Calculated properties

* Ni2ZnGe (Fm-3m), r2SCAN structure: HSE06 + Boltzmann transport with a constant mean free path (remark: the same calculation in r2SCAN missed its lab check) apparent Hall density at T = 295 K based on the magnitude of the average R_H 12.2 ×10²² cm⁻³, Hall-effect mobility at 295 K per nm of carrier mean free path 0.715 cm²/(V s)
* Ru7B3 (P63mc), r2SCAN structure: HSE06 + Boltzmann transport with a constant mean free path (remark: the same calculation in r2SCAN missed its lab check) apparent Hall density at T = 295 K based on the magnitude of the average R_H 3.21 ×10²² cm⁻³, Hall-effect mobility at 295 K per nm of carrier mean free path 1.22 cm²/(V s)
* L12 Pd3Sn, r2SCAN-optimized geometry: HSE06 + Boltzmann transport with a constant mean free path (remark: the same calculation in r2SCAN missed its lab check) apparent Hall density at T = 295 K based on the magnitude of the average R_H 0.198 ×10²² cm⁻³, Hall-effect mobility at 295 K per nm of carrier mean free path 8.64 cm²/(V s)
* La2Te5 (Cmcm, orthorhombic), DFT-r2SCAN optimised structure, a_0 < c_0 < b_0: r2SCAN + SOC + Boltzmann transport with a constant mean free path (remark: the same calculation in r2SCAN missed its lab check; without dispersion, so weakly bound layers or chains may lie too far apart; the mean Hall coefficient's sign depends on the scattering that is assumed; may not be converged; so anisotropic that a polycrystal's value can lie far from the mean; numerically unsure, as it hardly conducts in one direction) apparent Hall density at T = 295 K based on the magnitude of the average R_H 0.403 ×10²² cm⁻³
* LaMg4Cu (P-62m, hexagonal), r2SCAN-optimized geometry: LAK + Boltzmann transport with a constant mean free path (remark: the same calculation in r2SCAN missed its lab check; so anisotropic that a polycrystal's value can lie far from the mean) apparent Hall density at T = 295 K based on the magnitude of the average R_H 1.83 ×10²² cm⁻³, Hall-effect mobility at 295 K per nm of carrier mean free path 1.81 cm²/(V s)
* Ti3Ni4 (R-3, rhombohedral), r2SCAN-optimized geometry: LAK + Boltzmann transport with a constant mean free path (remark: the same calculation in r2SCAN missed its lab check) apparent Hall density at T = 295 K based on the magnitude of the average R_H 2.93 ×10²² cm⁻³, Hall-effect mobility at 295 K per nm of carrier mean free path 1.19 cm²/(V s)
* MnP-type palladium monogermanide, r²SCAN meta-GGA geometry, axes labelled c, a, b from longest to shortest: HSE06 + Boltzmann transport with a constant mean free path (remark: the same calculation in r2SCAN missed its lab check) apparent Hall density at T = 295 K based on the magnitude of the average R_H 4.92 ×10²² cm⁻³, Hall-effect mobility at 295 K per nm of carrier mean free path 0.846 cm²/(V s)
* CaPtSb (Pnma, orthorhombic), r²SCAN meta-GGA geometry, axes labelled c, a, b from longest to shortest: r2SCAN + Boltzmann transport with a constant mean free path (remark: this method missed its lab check; so anisotropic that a polycrystal's value can lie far from the mean) apparent Hall density at T = 295 K based on the magnitude of the average R_H 2.80 ×10²² cm⁻³, Hall-effect mobility at 295 K per nm of carrier mean free path 1.17 cm²/(V s)